{"formula": "wolframite-type MgMoO₄", "sg": "P2/c, #13", "case": "phosphorus-on-magnesium substitution, 1 in every 4 substituted", "xc": "HSE06", "calculated energy gap between occupied and unoccupied states [eV]": 1.589, "total spin moment per cell [μB]": 3, "maximum local spin moment [μB]": 1.160}
{"formula": "CaAgAl6", "sg": "P4/mmm", "case": "Ge substituting for Al (4-fold site), 1 in 24", "xc": "r²SCAN", "ΔE_sub [eV]": 0.49}
{"formula": "Cs2LiPO4", "sg": "Cmc21", "case": "neutral H interstitial, 32-atom cell", "xc": "r²SCAN", "remark": "doubtful: the cell's symmetry or starting geometry may have kept it from a lower structure", "maximum host-atom displacement Δr_max [angstrom]": 0.766}
{"formula": "L21 MnFe₂Al", "xc": "r2SCAN+rVV10", "remark": "not the ground state", "D(E) averaged from about 0.2 eV below to about 0.2 eV above E_F [states/eV per atom]": 1.110, "average band velocity magnitude at E_F [10⁵ m/s]": 1.884, "spin polarization ratio near the Fermi energy [%]": -41.84, "maximum local spin moment [μB]": 2.307}
{"formula": "zinc selenide (ZnSe)", "sg": "C222, #21", "xc": "HSE12", "calculated band gap E_g [eV]": 2.04, "measured": "ZnSe (F-43m): band gap = 2.71 eV (direct)"}
{"formula": "Ca₂GaGeAs(010) surface", "sg": "P2₁/m, #11", "case": "4.1-Å-thick slab", "xc": "HSE12", "electron affinity [eV]": 2.10}
{"formula": "barium titanium oxide (Ba₂Ti₅O₉)", "sg": "P4/mmm, #123", "case": "neutral titanium monovacancy (6-fold site), cell size N_atoms = 32", "xc": "LDA", "D(E) averaged from about 0.4 eV below to about 0.4 eV above E_F [states/eV per atom]": 0.344}
{"formula": "Zr4AuAg", "sg": "P4/mmm", "xc": "r2SCAN+D3(BJ)", "cell volume per atom [Å³/atom]": 20.9}
{"formula": "titanium tungsten carbide (Ti₂W₂C₃)", "sg": "R3m, #160", "xc": "r2SCAN+rVV10+SOC", "D(E) averaged from about 0.4 eV below to about 0.4 eV above E_F [states/eV per atom]": 0.412}
{"formula": "Cu2TeCl6", "sg": "R-3", "case": "sheet, 1 layer", "xc": "mBEEF", "IP [eV]": 6.20}
{"formula": "Mg3Ge2", "sg": "P43212", "case": "(100) surface, 10.6 Å film", "xc": "r²SCAN", "D(E) averaged from about 0.2 eV below to about 0.2 eV above E_F [states/eV per atom]": 0.248}
{"formula": "Ta₂MoS₅Se", "sg": "Cm, #8", "case": "2D form, 1 monolayer", "xc": "r2SCAN+D3(BJ)", "avg. NN distance r_NN [angstrom]": 2.444, "vertical distance between the top and bottom atoms [angstrom]": 3.262, "unit-cell parameter a [angstrom]": 5.729, "b [angstrom]": 9.901}
{"formula": "Y₃Ru₂Al₉ intermetallic", "sg": "Immm, #71", "xc": "PBEsol", "D(E) averaged from about 0.4 eV below to about 0.4 eV above E_F [states/eV per atom]": 0.407}
{"formula": "barium aluminum nitride (Ba₃AlN₃)", "sg": "P6₃/m, #176", "case": "(0001) surface, 11.1-Å-thick slab", "xc": "HSE06", "electron affinity [eV]": 1.79}
{"formula": "ScHfSn intermetallic", "sg": "P4/nmm, #129", "xc": "PBEsol", "D(E) averaged from about 0.2 eV below to about 0.2 eV above E_F [states/eV per atom]": 0.698}
{"formula": "cesium tin mercury bromide (Cs₂SnHgBr₆)", "sg": "R3̄, #148", "case": "(112̄0) surface, 12.0-Å-thick slab", "xc": "HSE06", "avg. NN distance r_NN [angstrom]": 2.912, "film thickness measured between the outermost atomic centers [angstrom]": 11.29, "shortest nearest-neighbor distance [angstrom]": 2.568}
{"formula": "Sc2TaNbO8", "sg": "Immm", "xc": "r²SCAN", "enthalpy of formation [eV/atom]": -3.40}
{"formula": "cesium iodide (CsI₄)", "sg": "P2₁/c, #14", "case": "(001) surface, 15.3-Å-thick slab", "xc": "r²SCAN", "electron affinity [eV]": 3.66}
{"formula": "Sc₄PdPt₁₇Bi₂ intermetallic", "sg": "I4mm, #107", "xc": "HSE06", "D(E) averaged from about 0.4 eV below to about 0.4 eV above E_F [states/eV per atom]": 0.398}
{"formula": "molybdenum boride (MoB)", "sg": "C2/c, #15", "case": "cobalt-on-molybdenum substitution, 1 in every 14 substituted", "xc": "PBEsol", "ΔE_sub [eV]": 1.03}
{"formula": "hafnium tin telluride (HfSnTe₂)", "sg": "P4mm, #99", "xc": "rev-vdW-DF2", "D(E) averaged from about 0.4 eV below to about 0.4 eV above E_F [states/eV per atom]": 0.657}
{"formula": "WMoSTe₃", "sg": "P2₁/m, #11", "xc": "mTASK", "hole effective mass (harmonic mean over directions) [m_0]": 1.658}
{"formula": "CaMgAg₄Au intermetallic", "sg": "I4̄m2, #119", "xc": "HSE12s", "cell volume per atom [Å³/atom]": 20.3}
{"formula": "hafnium tin oxide (HfSn₃O₈)", "sg": "P2, #3", "xc": "HSE06", "E_mix (ref. SnO₂ and HfO₂, both Pbcn) [meV/atom]": 10.03}